Simulation summary

zirconium zinc antimonide (Zr5ZnSb3) (P63/mcm, No. 193), (10-10) surface; r2SCAN meta-GGA (remark: on (10−10), with the saddle 0.28 eV below the gas); r2SCAN NH3(g) dissociative chemisorption barrier 0.00 eV
Zr-Co-Sn compound ZrCoSn (P-62m, No. 189), (30-32) surface; r2SCAN meta-GGA; electron work function 4.1 eV